DFT results

compound & space group & case & method & calculated energy band gap [eV] \\
\hline
(11$\bar{2}$0) rhombohedral Sc$_{4}$PtNi$_{3}$ surface & R$\bar{3}$m, #166 & 8.9 Å film & HSE12s & 0.00 \\
ordered Sr$_{1.5}$Ca$_{0.5}$Zn & - & (110)-oriented slab, about 8 Å thick, with Y for the outermost Ca & r2SCAN & 0.00 \\
orthorhombic PbSn$_{2}$HgTe$_{4}$ & Pmmm, #47 & - & HSE06 & 0.00 \\
Sn4S5 & I4/m & (001) surface, 11.1 Å film & vdW-DF3-opt1 & 0.00 \\
(11$\bar{2}$0) rhombohedral HfZr$_{2}$MoC$_{4}$ surface & R3m, #160 & 8.1 Å film & BLYP & 0.00 \\
(100) orthorhombic distrontium cerate surface & Pbam, #55 & 9.1 Å film & r²SCAN+D3(BJ) & 2.35 \\
Ti2Ta2Ru3Cu & R3m & (11-20) surface, 10.9 Å film & HSE06 & 0.00 \\
Sr2Ag2In & C2/c & (010) surface, 12.2 Å film & mBEEF & 0.00 \\